## Zn2VO4 (space group C2/m), (100) surface, 15.2 Å film
DFT-r2SCAN results
maximum spin magnetic moment on a single atom: 0.884 μB